At the r2SCAN meta-GGA level, GaMn12Y2Ge11 [P6mm, no. 183] shows a ħω_p of 2.18 eV, a Fermi velocity vF (rms) of 2.91 ×10⁵ m/s, a product of resistivity and mean free path of 31.8 ×10⁻¹⁶ Ω m², a lowest plasma frequency ωp of 1.25 eV, a max. plasma freq. of 2.52 eV and a ρλ along the most favorable axis of 24.0 ×10⁻¹⁶ Ω m².
According to r2SCAN+rVV10, Bi8Zn3Ba4 [P-4m2, no. 115] has a ħω_p of 3.65 eV, a Fermi velocity vF (rms) of 5.90 ×10⁵ m/s, a product of resistivity and mean free path of 27.9 ×10⁻¹⁶ Ω m², a lowest plasma frequency ωp of 0.49 eV, a max. plasma freq. of 4.46 eV and a ρλ along the most favorable axis of 19.0 ×10⁻¹⁶ Ω m².
According to r2SCAN meta-GGA, GaZn2La5 [I4/mcm, no. 140] has a ħω_p of 1.91 eV, a Fermi velocity vF (rms) of 2.23 ×10⁵ m/s, a product of resistivity and mean free path of 33.2 ×10⁻¹⁶ Ω m², a lowest plasma frequency ωp of 1.48 eV, a max. plasma freq. of 2.09 eV and a ρλ along the most favorable axis of 28.1 ×10⁻¹⁶ Ω m².
At the r2SCAN meta-GGA level, Rh4La2As3P [P-4m2, no. 115] shows a ħω_p of 3.38 eV, a Fermi velocity vF (rms) of 3.77 ×10⁵ m/s, a product of resistivity and mean free path of 17.8 ×10⁻¹⁶ Ω m², a lowest plasma frequency ωp of 2.04 eV, a max. plasma freq. of 3.88 eV and a ρλ along the most favorable axis of 13.7 ×10⁻¹⁶ Ω m².
At the r2SCAN meta-GGA level, BaMg2Si2 [P21/m] shows a ħω_p of 2.14 eV, a Fermi velocity vF (rms) of 5.28 ×10⁵ m/s, a product of resistivity and mean free path of 67.9 ×10⁻¹⁶ Ω m², a lowest plasma frequency ωp of 0.51 eV, a max. plasma freq. of 3.41 eV and a ρλ along the most favorable axis of 31.4 ×10⁻¹⁶ Ω m².
According to r2SCAN meta-GGA, Ir5Rh2Mn [I4/mmm, no. 139] has a ħω_p of 5.84 eV, a Fermi velocity vF (rms) of 4.30 ×10⁵ m/s, a product of resistivity and mean free path of 6.93 ×10⁻¹⁶ Ω m², a lowest plasma frequency ωp of 4.38 eV, a max. plasma freq. of 6.44 eV and a ρλ along the most favorable axis of 5.90 ×10⁻¹⁶ Ω m².
At the r2SCAN meta-GGA level, MnCoCuZn [F-43m] shows a ħω_p of 6.37 eV, a Fermi velocity vF (rms) of 8.35 ×10⁵ m/s, a product of resistivity and mean free path of 11.0 ×10⁻¹⁶ Ω m² and a current spin polarization of 85 %.
At the r2SCAN meta-GGA level, BaPd2PtGa4 [R-3m] shows a ħω_p of 4.90 eV, a Fermi velocity vF (rms) of 7.51 ×10⁵ m/s, a product of resistivity and mean free path of 17.0 ×10⁻¹⁶ Ω m², a lowest plasma frequency ωp of 2.60 eV, a max. plasma freq. of 5.71 eV and a ρλ along the most favorable axis of 12.9 ×10⁻¹⁶ Ω m².